| Compound | Space group | Case | Theory | Remark | E_form [eV] |
|---|---|---|---|---|---|
| LaPtSn | P31m | point defect V_La^×, 27-atom host supercell, chemical potentials taken from the elemental phases | PET-OMAD-S (machine-learned potential) | - | 3.32 |
| HfNi6Sn | P4/mmm | point defect Sn_Hf^×, 32-atom host supercell, chemical potentials taken from the elemental phases | r²SCAN | - | 1.56 |
| BaScAsO5 | C2/c | point defect Ba_i^×, 32-atom host supercell, chemical potentials taken from the elemental phases | vdW-DF2 | doubtful: it includes the strain energy of another functional's geometry | 1.42 |
| SnGe14Si | P3m1 | neutral Si-on-Sn antisite, 64-atom cell, from the pure elements | WC | doubtful: it includes the strain energy of another functional's geometry | -0.35 |
| Zr3TaN2 | Cmcm | neutral N vacancy (next to 1 Ta and 5 Zr), 24-atom cell, from the pure elements | GGA-PBEsol | - | 4.28 |
| MgYSc4Se8 | R3m | point defect Mg_Se^× (next to 1 Mg and 3 Sc), 28-atom host supercell, chemical potentials taken from the elemental phases | mBEEF | doubtful: it includes the strain energy of another functional's geometry | 5.15 |
| KGaSb4 | Pnma | neutral K vacancy, 48-atom cell, from the pure elements | PET-OMat-S (machine-learned potential) | - | 1.60 |
| Sc3InAl2N6 | C2/m | point defect V_N^× (next to 3 Al and 3 Sc), 36-atom host supercell, chemical potentials taken from the elemental phases | HSE06 | doubtful: it includes the strain energy of another functional's geometry | 4.50 |
| In4PAs2Sb | I-4 | point defect As_i^×, 32-atom host supercell, chemical potentials taken from the elemental phases | MACE-MPA-0 (machine-learned potential) | - | 1.81 |
| Fe2TlS2 | I4/mmm | point defect H_i^×, 25-atom host supercell, chemical potentials taken from the elemental phases | GGA-PBEsol | - | 0.90 |
| MgTa2S4 | Imm2 | point defect S_Mg^×, 35-atom host supercell, chemical potentials taken from the elemental phases | r²SCAN | - | 2.11 |
| HfCr2 | Fd-3m | point defect V_Cr^×, 24-atom simulation cell, Hf-rich chemical potentials | HSE06 | doubtful: it includes the strain energy of another functional's geometry | 4.30 |
| ScRuNiSi2 | I-4m2 | point defect V_Ru^×, 25-atom host supercell, chemical potentials taken from the elemental phases | LDA | doubtful: it includes the strain energy of another functional's geometry | 1.67 |
| Ni3Sn7 | Im-3m | point defect Sn_Ni^×, 40-atom simulation cell, Sn-rich chemical potentials | rev-vdW-DF2 | doubtful: it includes the strain energy of another functional's geometry | 2.51 |
| Pb2HfTiO6 | Cm | point defect V_O^× (site 2 of 4), 30-atom host supercell, chemical potentials taken from the elemental phases | WC | doubtful: it includes the strain energy of another functional's geometry | 5.32 |
| Ge4Si | I41/amd | neutral Ge vacancy (next to 4 Ge), 50-atom cell, Si-rich | LDA | doubtful: it includes the strain energy of another functional's geometry | 2.79 |
| NbPdCu4 | F-43m | point defect B_i^×, 24-atom host supercell, chemical potentials taken from the elemental phases | r²SCAN+SOC | doubtful: it includes the strain energy of another functional's geometry | 1.49 |
| MoGeSi | P4/nmm | neutral Si vacancy, 24-atom cell, from the pure elements | MACE-MPA-0 (machine-learned potential) | - | 1.83 |
| Mg3Pd4In2 | P-3m1 | point defect V_In^×, 36-atom host supercell, chemical potentials taken from the elemental phases | PET-OMat-S (machine-learned potential) | - | 1.88 |
| YCoBN | P4/nmm | point defect Y_i^×, 32-atom host supercell, chemical potentials taken from the elemental phases | PET-OMat-S (machine-learned potential) | - | 8.35 |
| SnGeSi10 | P3m1 | point defect V_Ge^×, 48-atom host supercell, chemical potentials taken from the elemental phases | r²SCAN+rVV10 | - | 3.44 |
| CaSn2S5 | Pmmn | point defect V_Ca^×, 32-atom host supercell, chemical potentials taken from the elemental phases | TM | doubtful: it includes the strain energy of another functional's geometry | 6.63 |
| PtNi5Al6 | Pmmm | point defect V_Ni^× (site 3 of 3), 24-atom host supercell, chemical potentials taken from the elemental phases | r²SCAN | - | 0.98 |
| Mn2FePd3Ni6 | Amm2 | point defect V_Ni^× (next to 2 Fe, 2 Mn, 4 Ni and 4 Pd), 24-atom host supercell, chemical potentials taken from the elemental phases | HSE06 | doubtful: it includes the strain energy of another functional's geometry | 1.79 |